Simulation summary

| Crystal | System | Theory | Remark | Δz_frag at t = 391.3 fs [Å] | Δz_frag at t = 488.8 fs [Å] | Δz_frag at t = 581.8 fs [Å] |
|---|---|---|---|---|---|---|
| amorphous HfO2 with 6.7 OH per nm², then modified (added HCl: 5.0 per nm²) | recoil ejection of HfCl2 from the surface, 7.127 eV recoil of HfCl₂ as a whole along the outward surface normal, 4 Hf-O and 1 Hf-Cl bonds to the surface, Hf 1.85 Å below the highest atom, 1.19 nm² cell, 0 K, single trajectory, departing fragment = kicked atoms plus any ligands still attached, minus any atoms that broke away | r²SCAN molecular dynamics | may be off, as the trajectory didn't conserve energy well; a learned potential made the glass | 3.51 | 4.01 | 4.50 |